DFT results

Q: What does hybrid DFT (HSE06) give for Ca hopping between interstitial positions in monoclinic ZrO<sub>2</sub> in P2<sub>1</sub>/c, no. 14 (path: the lowest for long-range travel within one plane, charge +2) (remark: a rival form or path lies close; not checked against measurements)?
A: The lowest eigenvalue of the saddle-point elastic dipole tensor relative to the orientation-averaged ground state (positive for lattice expansion) is 4.6 eV, the ΔP<sub>2</sub> (ΔP<sub>1</sub> ≤ ΔP<sub>2</sub> ≤ ΔP<sub>3</sub>), principal values of the saddle-point elastic dipole minus the orientation-averaged ground-state dipole, positive = expansive is 7.4 eV and the max. principal value of the migration dipole tensor, transition state minus orientational average of the ground state (> 0 for expansion) is 15.4 eV.